First-principles data

orthorhombic Pmc2₁ MgZnO$_{2}$ with In at 2.6×10²¹ cm⁻³ on 12.5% of Zn sites, ordered alloy, periodic array of neutral dopants, at the undoped r2SCAN lattice, no spin-orbit coupling
functional: DFT (r2SCAN)
remark: not checked against measurements
Fermi level relative to the conduction band minimum in the rigid-band model of the undoped host with the same number of electrons: 1.563 eV
g(E$_{F}$) of the undoped host in the rigid-band model at equal electron concentration: 3.4e+21 per eV per cm³

wurtzite CdS, space group P6₃mc (No. 186), doped with Al at 2.78% of the Cd sites (5.5×10^20 cm^-3), periodic array of neutral dopants, at the undoped r2SCAN+rVV10 lattice, no spin-orbit coupling
functional: HSE06 on r2SCAN geometries
remark: not checked against measurements
E$_{F}$ − E$_{C}$: 0.960 eV

InN in the P63mc structure containing 8.9×10²⁰ germanium impurities per cubic centimeter on 2.78% of the indium lattice positions, periodic array of neutral dopants, at the undoped r2SCAN lattice, no spin-orbit coupling
functional: LAK on r2SCAN geometries
remark: not checked against measurements
Fermi level relative to the conduction band minimum in the rigid-band model of the undoped host with the same number of electrons: 1.516 eV
g(E$_{F}$) of the undoped host in the rigid-band model at equal electron concentration: 1.6e+21 per eV per cm³

Zn$_{2}$SnO$_{4}$ (P$_{4122}$) doped to 1.5×10²¹ cm⁻³ with W on the Zn sublattice (6.25% of sites), periodic array of neutral dopants, site beside 6 O, at the undoped r2SCAN lattice, site symmetry 2, no spin-orbit coupling
functional: TASK on r2SCAN geometries
remark: not checked against measurements
Fermi energy measured from the bottom of the conduction band in the dopant-free host with as many added electrons and a uniform neutralizing background: 1.301 eV

Cl-doped cubic ZnS (F-43m) with 3.12% of the S sites substituted (8.0×10²⁰ cm⁻³), periodic array of neutral dopants, at the undoped r2SCAN lattice, no spin-orbit coupling
functional: TASK on r2SCAN geometries
remark: not checked against measurements
Fermi level relative to the conduction band minimum in the rigid-band model of the undoped host with the same number of electrons: 0.859 eV
g(E$_{F}$) of the undoped host in the rigid-band model at equal electron concentration: 4.5e+21 per eV per cm³

Ia-3 phase of In$_{2}$O$_{3}$ with iodine incorporated at 2.08% of its oxygen sites (9.5×10²⁰ dopants per cm³), periodic array of neutral dopants, at the undoped r2SCAN lattice, no spin-orbit coupling
functional: TASK on r2SCAN geometries
remark: not checked against measurements
E$_{F}$ − E$_{C}$: 1.104 eV

O-doped cubic BN (F-43m) with 3.12% of the N sites substituted (2.7×10²¹ cm⁻³), periodic array of neutral dopants, at the undoped r2SCAN lattice, no spin-orbit coupling
functional: LAK on r2SCAN geometries
remark: not checked against measurements
Fermi level relative to the conduction band minimum in the rigid-band model of the undoped host with the same number of electrons: 0.721 eV
g(E$_{F}$) of the undoped host in the rigid-band model at equal electron concentration: 6e+21 per eV per cm³

anatase TiO2 (I41/amd) with Ta on 6.25% of the Ti sites (1.8×10²¹ cm⁻³), periodic array of neutral dopants, at the undoped r2SCAN lattice, no spin-orbit coupling
functional: DFT (r2SCAN)
remark: not checked against measurements
E$_{F}$ − E$_{C}$: 0.458 eV